First-principles data

crystal & system & functional & remark & result \\
\hline
hydrogen-terminated silicon (110) surface with one H on each topmost atom & recoil ejection of H from the surface, kick 25° from the outward normal at a random open azimuth to the H atom, which has 1 H-Si bond to the surface and is outermost, 1.25 nm² cell at 0 K & r2SCAN & this method missed its lab check on differences between elements' cohesive energies & rigid dissociation energy for loss of neutral H (no atoms relaxed) 3.49 eV \\
initially bare amorphous HfO2, then modified (O replaced by 2 F: 0.8 per nm²) & recoil ejection of F from the surface, kick along the outward normal to the F atom, which has 2 F-Hf bonds to the surface and lies 0.57 Å below the highest atom, 1.19 nm² cell at 0 K & HSE06 on r2SCAN geometries & not checked against measurements; a learned potential made the glass & rigid dissociation energy for loss of neutral F (no atoms relaxed) 7.26 eV \\
a-Al₂O₃ with OH (reconstructed) & recoil ejection of H from the surface, kick along the outward normal to the H atom, which has 1 H-O bond to the surface and is outermost, 1.11 nm² cell at 0 K & HSE06 on r2SCAN geometries & not checked against measurements; a learned potential made the glass & rigid dissociation energy for loss of neutral H (no atoms relaxed) 5.53 eV \\